DFT results

PET-OMAD-S (machine-learned potential) predicts that CsKTe3 (Cmc21, #36) has a K0 of 16 GPa.
HSE06 predicts that PdCu3 (P63/mmc, #194) has a calculated energy gap of 0.00 eV. In experiments on PdCu3 (Fm-3m), the band gap is 0 eV (a metal, no gap).
LDA gives the neutral As vacancy (V_As) (site 2 of 2) in Al4NAs3 (C2, #5) (48-atom supercell, referenced to the pure elements) (remark: doubtful: it includes the strain energy of another functional's geometry) an E_f of 1.48 eV.
r²SCAN predicts that Sn2AsTe(11-20) (R3m, #160) (film 6.1 angstroms in thickness) has a specific surface energy of 0.36 J m⁻².
PBEsol predicts that a Re atom occupying a Mo lattice site (Re_Mo) in D019 MoCo3 (Re doping level: 16.7%) has an a-axis length of 5.035 Å, a unit-cell edge length c of 4.028 Å, a mean dopant-site bond length (CN = 12) of 2.501 Å and a change in average atomic volume of -0.229 %.
rMS-RPBEl predicts that 1T-PdS2 has a DOS within ~0.4 eV of EF of 0.274 states/eV per atom.
PBEsol predicts that TiRhAs(10-10) (P-62m, #189) (film 11.1 angstroms in thickness) has a calculated energy gap of 0.00 eV.
r2SCAN+rVV10 predicts that the neutral Te vacancy (Vac_Te) (site 4 of 4) in Mo2VReTe8 (Imm2, #44) (24-atom simulation cell) (remark: doubtful: the moment doesn't fit the electron count, so bands are partly filled on this k-mesh) has a calculated electronic gap between occupied and empty levels of 0.000 eV.
PET-OMAD-S (machine-learned potential) gives TaMo3Se2S4Te2 (Cm) (remark: doubtful: it includes the strain energy of another functional's geometry) a ΔH_mix relative to TaMo3Se6Te2 (Cm) and TaMo3S6Te2 (Cm) of -5.359 meV/atom.
LDA predicts that ScPt6Zn (P4/mmm, #123) has a DOS within ~0.4 eV of EF of 0.689 states/eV per atom.
PBEsol predicts that Pt3S2Se2Te2(010) (Cm, #8) (film 3.8 angstroms in thickness) has a calculated energy gap of 0.45 eV.
r²SCAN gives V2CuAl (P4/mmm, #123) a DOS within ~0.4 eV of EF of 0.797 states/eV per atom.
r²SCAN gives ordered Mg0.25Zn0.75S (P3m1, #156) an a-axis length of 3.853 Å and a unit-cell edge length c of 25.28 Å.
PBEsol predicts that the neutral S vacancy (V_S) (site 4 of 4) in ordered ZnS0.5Se0.5 (Pm, #6) (32-atom supercell, referenced to the pure elements) has an E_f of 3.72 eV.
PET-OMat-S (machine-learned potential) gives Hf4Ta4GaSi3 (P2, #3) a mean atomic volume of 17.6 Å³/atom.
PBEsol predicts that CoPd2PtNi8B4 (Cm, #8) has a magnetic moment per atom of 0.08 Bohr magnetons per atom.
rVV10 gives Hf3Cu(110) (P4/mmm, #123) (film 11.0 angstroms in thickness) a DOS within ~0.2 eV of EF of 1.235 states/eV per atom.
MS-B86bl predicts that neutral interstitial Y (Y_i) in Y3Zn11 (C2/m, #12) (28-atom simulation cell) has a DOS within ~0.4 eV of EF of 0.403 states/eV per atom.
MGGAC gives ordered InP0.5As0.5(010) (Pmn21, #31) (film 17.0 angstroms in thickness) an ionisation energy of 5.56 eV.
HSE06 predicts that a Br atom occupying a S lattice site (Br_S) (next to 4 Mg) in Mg3Cd3S2Se4 (P3m1, #156) (substitution level 1/8) has a calculated width of the largest electronic gap close to EF of 1.764 eV and a calculated electronic gap between occupied and empty levels of 0.000 eV.
MACE-MPA-0 (machine-learned potential) gives La4Zn4AlIn3 (Pm, #6) a G_Hill of 29.14 GPa, a modulus of elasticity (Hill average) of 73.99 GPa, a Γ-point frequency of the computational cell's topmost phonon branch of 247.2 cm-1, a ΔH_mix relative to LaZnAl (C2/m) and LaZnIn (C2/m) of 2.056 meV/atom, a ν_VRH of 0.270 and an isotropic aggregate VP of 3.756 km/s.
PBEsol predicts that a film with its surfaces parallel to the (010) planes of FrNa2Bi (about 8 Å thick, orientation given in the ordered crystal's axes, with lithium in place of the outermost sodium) has an average nearest-neighbor distance of 3.114 Å, a thickness between the outermost atoms of 5.709 Å and a nearest-neighbour distance from a substitution site to the rest of the slab of 2.932 Å.
HSE12s gives delta-WC a DOS within ~0.4 eV of EF of 0.102 states/eV per atom.
PBEsol gives neutral antisite P on the Al sublattice (P_Al) (3-fold site) in Al2B2P3Sb (R3m, #160) (32-atom simulation cell) a calculated electronic gap between occupied and empty levels of 0.000 eV.